{"compound": "neodymium monotelluride", "system": "(001)-oriented film, ~10 Å thick", "method": "PBEsol+SOC", "work function [eV]": 2.9}